When AlMnLa2O6 (No. 123) is calculated with PET-OMat-S (machine-learned potential), the Voigt–Reuss–Hill shear modulus is 82.30 GPa, the polycrystalline Young's modulus (Hill) is 211.4 GPa, the C11 is 289.1 GPa, the C12 is 111.8 GPa, the C13 is 130.4 GPa and the C33 is 181.3 GPa.
We ran DFT-PBEsol on L11 CuNi (uniaxial [1-100] strain of -2.4%) and found that its atomic volume is 10.6 Å³ per atom.